Simulation summary

a-InGaZnO4 obtained at a quenching rate of 270 K ps⁻¹, O atom (bonded to 1 In and 2 Ga; 2.81 Å from the defect) at interstitial H (charge -1; as a hydroxyl; nearest metals Ga at 2.2 Å, In at 2.6 Å, In at 2.6 Å, Zn at 2.9 Å and In at 3.4 Å) by r²SCAN (remark: not checked against measurements; a learned potential made the glass; it may ionize in a larger cell; metals trap two of the electrons, and in HSE06 such forms are almost never as stable as charge +1; without the cell's charged background, about 0.2 eV higher per unit of positive charge; with the core hole its sign may differ) → initial-state O 1s binding-energy shift (relative to its element's mean in the defect-free film) 0.87 eV, initial-state O 1s binding-energy shift (relative to the same atom without the defect) 0.26 eV